Simulation summary

formula & system & functional & d_I-Mg (new bond, product) [Å] \\
\hline
MgCl2(10-14) facet & ligand transfer Cl* + HI → I* + HCl, which hands I to a top Mg atom (originally bonded to 5 Cl), surface unit cell of 1.56 nm² & r²SCAN+rVV10 & 2.76 \\